Computed values

Crystal, Symmetry, Case, Theory, Remark, Result
CsTiO6I, P312, "neutral native O interstitial (O_i), supercell size: 27 atoms, reference: pure elements", HSE, doubtful: it includes the strain energy of another functional's geometry, formation enthalpy 1.17 eV
Ag2CuAl, C2/m, -, vdW-DF3-opt2, -, N(E) within ~0.4 eV of E_F 0.311 states/eV per atom
Y8GeP3Te4, R-3m, -, r²SCAN, -, cell parameter a 8.313 Å; lattice parameter c 21.15 Å
Zr2Ta2MoC5, C2/m, "substitutional N on the C site (NC) (next to 6 Ta), site fraction 1/15", MACE-MPA-0 (machine-learned potential), -, substitutional energy -0.80 eV
MgCu2SiS2Se2, C2, "neutral antisite Si on the Mg sublattice (SiMg), supercell size: 32 atoms, reference: pure elements", HSE, -, formation enthalpy 4.16 eV
SnSi5, P1, "As substituting for Si (site 8 of 10), 1 in 30", HSE, "doubtful: the k-mesh, or the interpolation on it, may be too coarse", calculated widest gap in the density of states around E_F 0.505 eV
YHfIr2, P4/mmm, "substitutional Ti on the Hf site (TiHf), site fraction 1/8", r²SCAN, -, cell parameter a 3.198 Å; lattice parameter c 7.232 Å; average distance from the dopant site to its 8 nearest neighbors 2.726 Å; per-atom volume change ΔV/V_0 -0.900 %
LaTi2FeO6, R3, "neutral Ti-on-La antisite, 40-atom cell", r²SCAN, -, N(E) within ~0.4 eV of E_F 0.316 states/eV per atom; spin polarization around the Fermi energy -73.45 %; total spin magnetic moment of the cell 13 Bohr magnetons; maximum local spin moment 3.661 Bohr magnetons
Mg2Cd2S3Te, R3m, "substitutional As on the Te site (AsTe), site fraction 1/4", SOGGA, "doubtful: the moment doesn't fit the electron count, so bands are partly filled on this k-mesh", total spin magnetic moment of the cell 0.558 Bohr magnetons; maximum local spin moment 0.147 Bohr magnetons
Zr4CoNiPt2, Pm, -, HSE03, -, N(E) within ~0.4 eV of E_F 0.618 states/eV per atom; energy relative to the composition-weighted average of Zr2CoPt and Zr2NiPt in their Pmc21 forms -3.507 meV/atom
CoRh3Ni4Cu6, Pm, -, BEEF-vdW, doubtful: it includes the strain energy of another functional's geometry, heat of formation 0.08 eV atom⁻¹
BaAg2SiSe2Te2, C2, "(100) surface, 3.7 Å film", GGA-PBEsol, -, calculated electronic band gap 1.79 eV
Ba2OFAt, C2/m, "substitutional La on the Ba site (LaBa) (5-fold site), site fraction 1/12", r²SCAN+rVV10, "doubtful: the k-mesh, or the interpolation on it, may be too coarse", total spin magnetic moment of the cell 0.926 Bohr magnetons
CsClF2, Pnnm, -, DFT-LDA, doubtful: it includes the strain energy of another functional's geometry, heat of formation -1.90 eV atom⁻¹
AgHg2GaSe4, I-42m, -, HSE, -, calculated electronic band gap 0.58 eV
Ru2CoNiGe4, Cm, "(010) surface, 3.7 Å film", GGA-PBEsol, -, N(E) within ~0.2 eV of E_F 1.021 states/eV per atom